Calculations on MoReS2Te2 (Imm2) with GGA-PBE yield a V/N of 22.4 Å³ per atom. With LDA, we obtain for the (11-20) surface of PtPdNi2Si2 (platinum palladium nickel silicide) (P3m1) (5.8 Å film) a calculated band gap E_g of 0.00 eV. Calculations on a (001) slab of gold dioxide (about 7 Å thick) with r²SCAN yield a density of states N(E) averaged over approximately E_F ± 0.2 eV of 0.895 states/eV per atom. Calculations on In3P2As (P3m1) with r2SCAN+D3(BJ) yield a calculated smallest direct gap of 0.611 eV. Calculations on the (010) surface of IrCoSi2 (Pmc21) (18.6 Å film) with GGA-PBE yield a mean distance to the closest neighbouring atom of 2.299 Å, a vertical distance between the film's topmost and bottommost nuclei of 17.54 Å and a shortest interatomic distance of 2.261 Å. With GGA-PBEsol, we obtain for wurtzite germanium carbide a unit-cell parameter a of 3.219 Å, a lattice parameter c of 5.298 Å, a calculated density of 5.915 g/cm^3, a mean distance to the closest neighbouring atom of 1.973 Å and an average bond length from Ge to its 4 closest atoms of 1.976 Å. With MACE-MPA-0+D3(BJ) (machine-learned potential), we obtain for a two-dimensional (2D) nanosheet of antimony telluride (R-3m) (1 layer) a cleaving energy of 0.51 J/m^2. With GGA-PBE, we obtain for a neutral Al vacancy (site 3 of 3) in GaAlAs2 (P1) (24-atom cell) (remark: doubtful) a M_tot per cell of 0.164 μB and a maximum spin magnetic moment on a single atom of 0.036 μB. Calculations on the (100) surface of Zn2CdS3 (zinc cadmium sulfide) (Cmc21) (11.9 Å film) with HSE06@PBE yield a calculated band gap E_g of 3.27 eV. With rev-vdW-DF2, we obtain for a two-dimensional (2D) nanosheet of SnSi2C3 (Imm2) (2 layers) (remark: doubtful) a cleaving energy of 0.35 J/m^2. With SevenNet-0 (machine-learned potential), we obtain for TiTaW2 intermetallic (Cmm2) a min. optical phonon freq. at Γ (imag. as negative) of 45.98 cm⁻¹. With GGA-PBEsol, we obtain for the (11-20) surface of NiFe (P-6m2) (4.9 Å film) a density of states N(E) averaged over approximately E_F ± 0.2 eV of 1.065 states/eV per atom, a spin polarisation of the electronic states near the Fermi level of -59.67 % and a maximum spin magnetic moment on a single atom of 2.932 μB.